Calculated properties

the gas-phase reaction TiCp(NMe2)3 + HF → TiF(NMe2)3 + CpH was studied in PBE0-D3(BJ) (remark: not checked against measurements; the barrier from the reactants' complex may be much higher), where its activation enthalpy at 298 K (one step, from separated reactants) equals 37.3 kJ/mol and its activation entropy at 298 K and 1 bar (one step, from separated reactants) equals -149 J/(mol K).